WSSe (Se-W-S upward) atop WSSe (S-W-Se upward) in the stacking halfway from AbA BcB to AbA CaC, vertical pressure Pz = 1 GPa, site labels in bottom-up order, uppercase anions; r²SCAN+rVV10 (remark: not checked against measurements); energy (enthalpy) relative to AbA BcB stacking: 18.14 meV per unit cell; interlayer spacing between the facing atomic planes: 3.297 Å
two MoSSe layers in AbA AbA stacking, the top one Se-Mo-S and the bottom one S-Mo-Se from below, vertical pressure Pz = 2 GPa, site labels in bottom-up order, uppercase anions; rev-vdW-DF2 (remark: not checked against measurements; sensitive to the choice of valence shells); energy (enthalpy) relative to AbA BcB stacking: 132.11 meV per unit cell; interlayer spacing between the facing atomic planes: 3.564 Å